DFT results

| Crystal | Functional | Energy relative to the initial configuration [eV] |
|---|---|---|
| Si: the Si(001) surface with 1 C and 2 H added, and 2 Si removed, structure 019b78 | PBEsol | -0.93 |
| HfO2: monoclinic HfO2 with 3 C, 1 F and 1 H added, and 3 O removed, in charge state +2, structure 95853c | r2SCAN meta-GGA | -5.91 |
| SiO2: α-quartz with 2 H added, in charge state +2, structure 267abf | r2SCAN meta-GGA | -0.89 |
| SiC: 4H-SiC with 1 B and 1 N added, and 1 C removed, structure 741873 | PBEsol | -2.39 |
| TiN: the TiN(001) surface with 1 N and 4 O added, structure 0e962f | r2SCAN meta-GGA | -8.43 |
| InSe: monolayer InSe with 1 Au and 2 O added, and 1 Se removed, structure 44cd9b | PBEsol | -3.01 |
| GaN: the GaN(10−10) surface with 1 B and 2 O added, and 1 N removed, structure 12f1bf | r2SCAN meta-GGA | -0.68 |
| MgO: MgO with 1 C, 2 O, 1 Ti and 1 H added, and 1 Mg removed, in charge state +1, structure 6dda34 | r2SCAN meta-GGA | -11.12 |
| AlN: AlN with 2 Ge added, and 2 Al and 1 N removed, in charge state +1, structure 4d89af | r2SCAN meta-GGA | -1.45 |
| In2O3: In2O3 with 3 O removed, in charge state +2, structure 61d4c4 | PBEsol | 0.12 |
| InP: the InP(110) surface with 1 Cl, 1 S and 2 H added, structure 77328b | PBEsol | -1.05 |